Q: What does PET-OMat-S+D3(BJ) (machine-learned potential) give for Al3BN2P2 (P-4m2)?
A: The isotropic shear modulus μ (Hill approximation) is 81.67 GPa, the Hill Young's modulus E_H is 206.1 GPa, the C11 is 251.5 GPa, the C12 is 64.11 GPa, the C13 is 112.9 GPa and the C33 is 215.3 GPa.

Task: estimate the HISS result for Al5Ga2P4As3 (R3m) (constrained to the Ga2Al5P4Sb3 lattice).
Answer: theoretical band gap E_g 1.92 eV